{"compound": "hexagonal La2O3", "space_group": "P-3m1", "system": "lanthanum–oxygen divacancy (v_La–v_O), charge -2, spin 1/2, on the O site with 4 La at a mean 2.39 Å, about Cs symmetry, nucleus: La with 6 O at 2.31 to 2.83 Å, with the most spin", "method": "DD-PBE0 on HSE06 geometries", "remark": "the isotropic part lacks core polarization", "isotropic ¹³⁹La hyperfine coupling a [MHz]": 366, "axial ¹³⁹La hyperfine coupling b (A∥ = a + 2b) [MHz]": 8.96}